Task: estimate the HSE06 on r2SCAN geometries result for an O atom (bonded to 2 In and 2 Zn at 2.06 to 2.14 Å) in amorphous In-Ga-Zn oxide (In:Ga:Zn = 5:1:6) (defect-free, quenched sample 1) (remark: such values missed their lab check; a learned potential made the glass).
Answer: nuclear quadrupole coupling constant C_Q of ¹⁷O -2.96 MHz